First-principles data

Within r2SCAN+rVV10, tetragonal P4mm BaTiO3 (001) grown on a SrO-terminated SrRuO3(001) bottom electrode and capped with an Au(001) top electrode, in short circuit (17 cation planes, TiO2-terminated, cubic perovskite SrRuO3 and fcc Au electrodes strained to the film, abrupt single-domain model, P down after spontaneous switching from P up) (remark: not checked against measurements; sensitive to the k-mesh; a band edge is near the Fermi level in r2SCAN+rVV10, so carriers may spill into the film) is found to have a displacement field D in the middle of the film of 33.3 μC/cm². gaseous ZrClBr3 (name: tribromochlorozirconium) was studied in G0W0@ωB97X-D3(BJ)//ωB97X-D3(BJ) (remark: not checked against measurements), where its vertical ionization energy from occupied level 7 (counted from the HOMO, degenerate levels as one) equals 23.9 eV, its vertical ionization energy from occupied level 8 (counted from the HOMO, degenerate levels as one) equals 24.8 eV and its vertical ionization energy from occupied level 9 (counted from the HOMO, degenerate levels as one) equals 38.8 eV. an O vacancy with 2 N in place of 2 O beside it near the interface of amorphous HfO2 on monolayer MoS2 (1.1 Å into the amorphous HfO2 from interface 1) was studied in HISS (remark: one site in one model; a metastable level in HSE06; involves a charge at which two N have bonded as N2 or its anion; the defect moves or rebonds away from this site; includes a wider rearrangement of the stack; the same calculation in HSE06 missed its lab check), where its energy separation from the monolayer MoS2 VBM up to the (+6/+5) transition level equals 1.60 eV and its energy separation from the monolayer MoS2 VBM up to the (+5/+4) transition level equals 1.52 eV. A Ga atom (bonded to 5 O; 3.90 Å from the defect) at an O vacancy (charge +2; the missing O was bonded to 1 In and 3 Ga; nearest metals In at 2.0 Å, Ga at 2.3 Å, Ga at 2.3 Å, Ga at 2.6 Å and Ga at 3.4 Å) in amorphous 1:2:1 indium-gallium-zinc oxide was studied in r2SCAN (remark: not checked against measurements; a learned potential made the glass; includes a lasting rearrangement of the glass; without the cell's charged background, about 0.2 eV higher per unit of positive charge; with the core hole its sign may differ), where its initial-state Ga 1s core-level binding energy shift relative to the Ga average in the defect-free film equals 0.19 eV and its change in the atom's initial-state Ga 1s binding energy on introducing the defect equals 0.27 eV. Within r2SCAN with semicore states, a Ga atom (bonded to 4 O at 1.84 to 1.89 Å) in amorphous 2:1:2 indium-gallium-zinc oxide (defect-free quenched configuration #5) (remark: such values missed their lab check; a learned potential made the glass) is found to have a C_Q(⁷¹Ga) of 29.4 MHz. Within rev-vdW-DF2, a bilayer of GaSe-type GaInS2 (S-Ga-In-S from the bottom) on GaSe in AbbA BaaB stacking (stacking listed bottom to top, anions in uppercase, layers strained to a common in-plane lattice constant) (remark: not checked against measurements) is found to have a Δφ (electrostatic potential in vacuum, above minus below) of -351.5 mV, an interlayer shear mode of rigid layers of 13.3 cm-1 and a rigid-layer breathing mode frequency of 26.8 cm-1. Within r2SCAN with half a core hole, an O atom (neighbours Zn at 1.96 Å (which has 4 O), Zn at 2.01 Å (4 O), In at 2.12 Å (5 O), Zn at 2.28 Å (4 O)) in In-Zn-O in the amorphous phase (In:Zn at. ratio 1:2) (defect-free, melt-quenched sample 6, broadened by 1 eV, energy scale aligned to the experimental peak of ZnO) (remark: not checked against measurements; a learned potential made the glass) is found to have a height of the only peak in the O K-edge absorption cross-section of 1.39 Mb. Within G0W0@ωB97X-D3(BJ)//ωB97X-D3(BJ), gaseous WF6(thf) (name: hexafluoro(tetrahydrofuran)tungsten) (remark: not checked against measurements) is found to have a vertical ionization energy from occupied level 19 (counted from the HOMO, degenerate levels as one) of 17.8 eV, a vertical ionization energy from occupied level 20 (counted from the HOMO, degenerate levels as one) of 18.1 eV, a vertical ionization energy from occupied level 21 (counted from the HOMO, degenerate levels as one) of 18.3 eV, a vertical ionization energy from occupied level 22 (counted from the HOMO, degenerate levels as one) of 18.8 eV, a vertical ionization energy from occupied level 23 (counted from the HOMO, degenerate levels as one) of 20.9 eV and a vertical ionization energy from occupied level 24 (counted from the HOMO, degenerate levels as one) of 20.9 eV. Within HISS, tin on the indium site with added fluorine near the interface of a-HfO2 on a-In2O3 (0.3 angstroms inside the In2O3 (amorphous) from interface 1) (remark: one site in one model; includes a wider rearrangement of the stack; not checked against measurements) is found to have a passivation reaction energy at the midgap Fermi level of amorphous In2O3, chemical potential set by F2 molecules (negative if exothermic) of -1.96 eV and a passivation reaction energy at the midgap Fermi level of amorphous In2O3, HF consumed and 1/2 H2 formed (negative if exothermic) of 1.08 eV. Within DD-PBE0, an O vacancy in amorphous Ga-Zn oxide (Ga:Zn = 1:1) (162-atom sample no. 5, Fermi level at the conduction band minimum, against ½O2) (remark: a learned potential made the glass; not checked against measurements) is found to have a min. E_f over sites (charge state +2) of 4.44 eV. an O vacancy near the a-Al2O3/monolayer-WSe2 interface (5.5 Å from interface 2 in a-Al2O3, coordinated by 3 Al) was studied in HSE06+D3(BJ) (remark: one site in one model; includes a wider rearrangement of the stack; an unsure charge correction; a lower structure may be missing; this method missed its lab check), where its defect effective U parameter centered on charge state +1 equals -1.26 eV. An In atom (bonded to 5 O at 2.08 to 2.18 Å) in amorphous In-Zn oxide (In:Zn = 2:1) (defect-free, quenched sample 6) was studied in r2SCAN with semicore states (remark: such values missed their lab check, which had only other elements; a learned potential made the glass), where its QCC C_Q for In-115 equals -159 MHz.